* a-InGaZnO4, one Kr atom, lowest-energy site in one cell, centered 2.12 Å from the nearest atom of the pristine glass, shortest contact Kr–Zn 2.74 Å: r²SCAN+rVV10 (remark: not checked against measurements; a learned potential made the glass; bonds of the glass change) energy of solution from the gas phase (negative if energetically favourable) 1.03 eV, ΔZPE of dissolution 0.02 eV
* [Ni(NH2OH)(OH)(H2O)4]⁺ cation in water, octahedral, triplet, ligand bound by 1 amine N, protonated at O on N; ligand, in any protonation state: hydroxylamine: ωB97M-V/SMD//B3LYP-D4 with 12 explicit outer waters total IAO charge of the explicit outer hydration shell 0.16 e
* the gas-phase protolysis PtCl2(CO)2 + CH3C(O)OH → Pt(CH3C(O)O)Cl(CO)2 + HCl: ωB97X-D3(BJ) TS entropy at 298 K and 1 bar relative to separated reactants (singlet pathway, step 1 of 2) -180.4 J/(mol K), zero-point part of the activation enthalpy with respect to the separated reactants in step 1 of the 2-step singlet mechanism 0.7 kJ mol⁻¹
* 6-cation-layer rutile (P42/mnm) SnO2(110) slab in vacuum, p(2×1), clean surfaces, 2 substitutional Al at Sn sites with 1 O vacancy per 43 Å² cell, dopants in the surface cation layer: one-shot HSE06 on r²SCAN+rVV10 orbitals and geometries (remark: the same calculation in r2SCAN+rVV10 missed its lab check) solute segregation energy E_segr from the film's mid-thickness (negative for favourable segregation) -0.300 eV per Al